CuBe2GaTe4 in I-42m by AMSET without the carriers' screening of phonons (r²SCAN's bands fitted to HSE06's, with spin-orbit coupling) -> μh (AMSET, 300 K) 328 cm² V⁻¹ s⁻¹, maximum p-type power factor at 300 K from AMSET 12.0 μW/(cm K²), AMSET thermopower at 300 K for 10¹⁹ cm⁻³ hole doping 203 uV/K, maximum p-type thermoelectric figure of merit at 300 K (assumed κL) 0.23, hole drift mobility along the second-best axis at T = 300 K from AMSET 364 cm² V⁻¹ s⁻¹, Fröhlich scattering rate for holes in the pristine material at 300 K 13.0 per ps
stannite-type CdCu2SiTe4 by AMSET without the carriers' screening of phonons (r²SCAN's bands fitted to HSE06's, with spin-orbit coupling) -> μh (AMSET, 300 K) 210 cm² V⁻¹ s⁻¹, maximum p-type power factor at 300 K from AMSET 14.4 μW/(cm K²), AMSET thermopower at 300 K for 10¹⁹ cm⁻³ hole doping 253 uV/K, maximum p-type thermoelectric figure of merit at 300 K (assumed κL) 0.34, hole drift mobility along the second-best axis at T = 300 K from AMSET 197 cm² V⁻¹ s⁻¹, Fröhlich scattering rate for holes in the pristine material at 300 K 19.0 per ps
AlSe in P63/mmc by AMSET without the carriers' screening of phonons (r²SCAN's bands fitted to HSE06's, with spin-orbit coupling) -> μh (AMSET, 300 K) 89 cm² V⁻¹ s⁻¹, maximum p-type power factor at 300 K from AMSET 5.7 μW/(cm K²), AMSET thermopower at 300 K for 10¹⁹ cm⁻³ hole doping 277 uV/K, maximum p-type thermoelectric figure of merit at 300 K (assumed κL) 0.15, hole drift mobility along the second-best axis at T = 300 K from AMSET 19 cm² V⁻¹ s⁻¹, Fröhlich scattering rate for holes in the pristine material at 300 K 30.6 per ps
Cu2ZnSnS4 in Pmn21 by AMSET without the carriers' screening of phonons (r²SCAN's bands fitted to HSE06's, with spin-orbit coupling) -> μh (AMSET, 300 K) 66 cm² V⁻¹ s⁻¹, AMSET thermopower at 300 K for 10¹⁹ cm⁻³ hole doping 301 uV/K, hole drift mobility along the second-best axis at T = 300 K from AMSET 33 cm² V⁻¹ s⁻¹, Fröhlich scattering rate for holes in the pristine material at 300 K 28.2 per ps, fraction of hole scattering due to polar phonons in the pure crystal at 300 K 92 %, electrical conductivity σ computed with AMSET for 10¹⁹ cm⁻³ hole doping at 300 K 47 S/cm; vs measured: Cu2ZnSnS4 (I-4): hole mobility 35 cm²/(V s) (Hall mobility, highest reported, hole density 1e16-1e17 cm-3)
Sn2Cd2AsP3 in C2 by AMSET without the carriers' screening of phonons (r²SCAN's bands fitted to HSE06's, with spin-orbit coupling) -> μh (AMSET, 300 K) 265 cm² V⁻¹ s⁻¹, maximum p-type power factor at 300 K from AMSET 17.2 μW/(cm K²), AMSET thermopower at 300 K for 10¹⁹ cm⁻³ hole doping 237 uV/K, maximum p-type thermoelectric figure of merit at 300 K (assumed κL) 0.30, hole drift mobility along the second-best axis at T = 300 K from AMSET 224 cm² V⁻¹ s⁻¹, Fröhlich scattering rate for holes in the pristine material at 300 K 15.5 per ps
Ga4Se3 (gallium selenide) in Pnnm, temperature: 300, bands: hse06, carriers: holes, doping: 19 by AMSET without the carriers' screening of phonons (r²SCAN's bands fitted to HSE06's, with spin-orbit coupling) -> μh (AMSET, 300 K) 58 cm² V⁻¹ s⁻¹, hole drift mobility along the second-best axis at T = 300 K from AMSET 28 cm² V⁻¹ s⁻¹, fraction of hole scattering due to polar phonons in the pure crystal at 300 K 94 %, Fröhlich scattering rate for holes in the pristine material at 300 K 71.5 per ps, hole mobility at p = 10¹⁹ cm⁻³ and 300 K (AMSET) 48 cm² V⁻¹ s⁻¹, electrical conductivity σ computed with AMSET for 10¹⁹ cm⁻³ hole doping at 300 K 77 S/cm
K5AuI4 (potassium gold iodide) in I4/mmm by AMSET (r²SCAN's bands fitted to HSE06's, with spin-orbit coupling) -> μh (AMSET, 300 K) 0.42 cm² V⁻¹ s⁻¹, AMSET thermopower at 300 K for 10¹⁹ cm⁻³ hole doping 501 uV/K, hole drift mobility along the second-best axis at T = 300 K from AMSET 1 cm² V⁻¹ s⁻¹, Fröhlich scattering rate for holes in the pristine material at 300 K 710.7 per ps, fraction of hole scattering due to polar phonons in the pure crystal at 300 K 97 %, electrical conductivity σ computed with AMSET for 10¹⁹ cm⁻³ hole doping at 300 K 1 S/cm
BeCu2SiTe4 in I-4, temperature: 300, bands: hse06, carriers: holes, doping: 19 by AMSET without the carriers' screening of phonons (r²SCAN's bands fitted to HSE06's, with spin-orbit coupling) -> μh (AMSET, 300 K) 570 cm² V⁻¹ s⁻¹, hole drift mobility along the second-best axis at T = 300 K from AMSET 524 cm² V⁻¹ s⁻¹, fraction of hole scattering due to polar phonons in the pure crystal at 300 K 89 %, Fröhlich scattering rate for holes in the pristine material at 300 K 7.0 per ps, hole mobility at p = 10¹⁹ cm⁻³ and 300 K (AMSET) 159 cm² V⁻¹ s⁻¹, electrical conductivity σ computed with AMSET for 10¹⁹ cm⁻³ hole doping at 300 K 254 S/cm
Ga2TeSe2 in I41md by AMSET without the carriers' screening of phonons (r²SCAN's bands fitted to HSE06's, with spin-orbit coupling) -> μh (AMSET, 300 K) 45 cm² V⁻¹ s⁻¹, maximum p-type power factor at 300 K from AMSET 2.6 μW/(cm K²), AMSET thermopower at 300 K for 10¹⁹ cm⁻³ hole doping 226 uV/K, maximum p-type thermoelectric figure of merit at 300 K (assumed κL) 0.07, hole drift mobility along the second-best axis at T = 300 K from AMSET 56 cm² V⁻¹ s⁻¹, Fröhlich scattering rate for holes in the pristine material at 300 K 59.2 per ps
InAlO3 (indium aluminum oxide) in P63/mmc, temperature: 300, carriers: holes, doping: 19 by AMSET, without screening, in r²SCAN with spin-orbit coupling -> μh (AMSET, 300 K) 14.1 cm² V⁻¹ s⁻¹, AMSET thermopower at 300 K for 10¹⁹ cm⁻³ hole doping 481 uV/K, maximum p-type power factor at 300 K from AMSET 10.3 μW/(cm K²)
CuTaO3 (copper tantalum oxide) in C2/m by AMSET without the carriers' screening of phonons (r²SCAN's bands fitted to HSE06's, with spin-orbit coupling) -> μh (AMSET, 300 K) 2 cm² V⁻¹ s⁻¹, maximum p-type power factor at 300 K from AMSET 1.3 μW/(cm K²), AMSET thermopower at 300 K for 10¹⁹ cm⁻³ hole doping 579 uV/K, maximum p-type thermoelectric figure of merit at 300 K (assumed κL) 0.04, hole drift mobility along the second-best axis at T = 300 K from AMSET 2 cm² V⁻¹ s⁻¹, Fröhlich scattering rate for holes in the pristine material at 300 K 10.9 per ps
MgIn2N2 (magnesium indium nitride) in R-3m by AMSET without the carriers' screening of phonons (r²SCAN's bands fitted to HSE06's, with spin-orbit coupling) -> μh (AMSET, 300 K) 90 cm² V⁻¹ s⁻¹, maximum p-type power factor at 300 K from AMSET 23.1 μW/(cm K²), AMSET thermopower at 300 K for 10¹⁹ cm⁻³ hole doping 387 uV/K, maximum p-type thermoelectric figure of merit at 300 K (assumed κL) 0.62, hole drift mobility along the second-best axis at T = 300 K from AMSET 12 cm² V⁻¹ s⁻¹, Fröhlich scattering rate for holes in the pristine material at 300 K 22.2 per ps
ZnGaON in Pmc21 by AMSET without the carriers' screening of phonons (r²SCAN's bands fitted to HSE06's, with spin-orbit coupling) -> μh (AMSET, 300 K) 38 cm² V⁻¹ s⁻¹, maximum p-type power factor at 300 K from AMSET 7.5 μW/(cm K²), AMSET thermopower at 300 K for 10¹⁹ cm⁻³ hole doping 380 uV/K, maximum p-type thermoelectric figure of merit at 300 K (assumed κL) 0.21, hole drift mobility along the second-best axis at T = 300 K from AMSET 14 cm² V⁻¹ s⁻¹, Fröhlich scattering rate for holes in the pristine material at 300 K 32.3 per ps
BeCdGe2P4 in I-4 by AMSET without the carriers' screening of phonons (r²SCAN's bands fitted to HSE06's, with spin-orbit coupling) -> μh (AMSET, 300 K) 448 cm² V⁻¹ s⁻¹, maximum p-type power factor at 300 K from AMSET 22.1 μW/(cm K²), AMSET thermopower at 300 K for 10¹⁹ cm⁻³ hole doping 267 uV/K, maximum p-type thermoelectric figure of merit at 300 K (assumed κL) 0.47, hole drift mobility along the second-best axis at T = 300 K from AMSET 465 cm² V⁻¹ s⁻¹, Fröhlich scattering rate for holes in the pristine material at 300 K 8.1 per ps
SrCuAs in P63/mmc by AMSET without the carriers' screening of phonons (r²SCAN's bands fitted to HSE06's, with spin-orbit coupling) -> μh (AMSET, 300 K) 280 cm² V⁻¹ s⁻¹, maximum p-type power factor at 300 K from AMSET 7.8 μW/(cm K²), AMSET thermopower at 300 K for 10¹⁹ cm⁻³ hole doping 146 uV/K, maximum p-type thermoelectric figure of merit at 300 K (assumed κL) 0.15, hole drift mobility along the second-best axis at T = 300 K from AMSET 387 cm² V⁻¹ s⁻¹, Fröhlich scattering rate for holes in the pristine material at 300 K 31.9 per ps
HgBeSe2 in I-42d, temperature: 300, carriers: holes, doping: 19 by AMSET in r²SCAN with spin-orbit coupling -> μh (AMSET, 300 K) 19 cm² V⁻¹ s⁻¹, AMSET thermopower at 300 K for 10¹⁹ cm⁻³ hole doping 281 uV/K, maximum p-type power factor at 300 K from AMSET 15.3 μW/(cm K²)